Calculated properties

* Si3CGe2(11-20) in #156, 5.5 Å film: GGA-PBEsol work function 4.84 eV
* Nb5VW4 in P4/mmm, (101) surface, 12.5 Å film: r2SCAN+rVV10 work function 3.92 eV
* PtNi3(10-10) in #166, 5.3 Å film: r2SCAN meta-GGA work function 4.75 eV
* HfWSi, (100) slab, about 10 Å thick: DFT-LDA work function 3.14 eV
* ZnAl(1 1 0) in #123, 11.9 Å film: GGA-PBEsol work function 4.49 eV
* ScZr2P(0 1 0) in #63, 10.4 Å film: GGA-PBEsol work function 3.80 eV
* LaNi9In2(1 0 0) in #127, 8.2 Å film: r2SCAN+rVV10 work function 4.53 eV
* NbRhAs2 in Pnma, (100) surface, 8.5 Å film: HSE06 hybrid DFT work function 4.71 eV
* Ag2In, (101) film, about 8 Å thick ({610} on the underlying cubic axes), with Au for the outermost In: WC work function 4.25 eV
* ScZrPtPd(1 1 0) in #216, 9.3 Å film: MS1 work function 3.59 eV
* WSi2C3(0 1 0) in #44, 9.6 Å film: r2SCAN+SOC work function 5.36 eV
* Ba4PBiO(1 0 0) in #107, 7.7 Å film: DFT-LDA work function 1.70 eV
* Au2SiTe4, (101) slab, about 10 Å thick (on the ordered crystal's own axes), with Se for the outermost Te: HSE06 hybrid DFT work function 5.43 eV
* Ba2ScO4 in I4/mmm, (100) surface, 6.2 Å film: WC work function 3.93 eV
* Pt2Pd8Sn(0 0 1) in #12, 17.8 Å film: r2SCAN meta-GGA work function 4.89 eV
* Ti2WRh, (110) slab, about 9 Å thick: HSE06 hybrid DFT work function 4.46 eV